Computed values

HSE predicts that Al on Si's site next to C on O's site in α-quartz SiO2 (P3221) has a metastable E(2+/+) - E_VBM of 1.92 eV and a metastable E_CBM - E(2+/+) of 5.89 eV.
HSE gives Mg on Al's site next to Mg on Al's site in rhombohedral LaAlO3 (R-3c) (remark: a level of Mg_Al–Mg_Al may be missing) a metastable E(-/2-) - E_VBM of 0.54 eV and a metastable E_CBM - E(-/2-) of 4.92 eV.